Calculated properties

- ilmenite-type manganese metastannate: DFT-PBEsol energy of formation -1.58 eV/atom
- Ba2SnTiO6 in Fm-3m: DFT-PBE static permittivity 37.2